Computed values

trigonal Rb2Ge2PAs in No. 156 by DFT (PBEsol) -> formation energy from the elements -0.27 eV atom⁻¹
orthorhombic NbMo3C4 in No. 42 by PET-OMat-S (machine-learned potential) -> formation energy from the elements -0.22 eV atom⁻¹
Cu2CdSnS2Se2 in Pc by DFT (PBEsol) -> formation energy from the elements -0.39 eV atom⁻¹
orthorhombic Pt2Ge3Si in No. 39 by MS-B86bl (remark: doubtful: it includes the strain energy of another functional's geometry) -> formation energy from the elements -0.36 eV atom⁻¹
orthorhombic MgHgSi2As4 in No. 40 by DFT (PBEsol) -> formation energy from the elements -0.06 eV atom⁻¹
monoclinic KO3Br in No. 11 by TPSS (remark: doubtful: it includes the strain energy of another functional's geometry) -> formation energy from the elements -0.58 eV atom⁻¹ [experiment: KO3Br (R3m): formation enthalpy = -86.1 kcal/mol (298 K)]
monoclinic C3Br5AuClN in No. 11 by rVV10 -> formation energy from the elements 0.02 eV atom⁻¹
YCrB4 in Cmmm by DFT (PBEsol) -> formation energy from the elements -0.71 eV atom⁻¹